With r2SCAN-D4//ωB97X-D3(BJ), we obtain for the gas-phase dissociative ionization e⁻ + MoCl5(OSiMe3) → MoCl4(OSiMe3) + Cl⁺ + 2 e⁻ (remark: not checked against measurements) a thermochemical reaction threshold ΔE(0 K) of 14.78 eV.

Calculations on Rh(CH2CHCH2)2 adsorbed on Rh(111) precovered with 3.8 I per nm² (1.57 nm² cell) with rev-vdW-DF2 (remark: this method missed its lab check on clean surfaces) yield an E_f [reference phases: Rh(s), CH4(g), H2(g)] of 5.57 eV.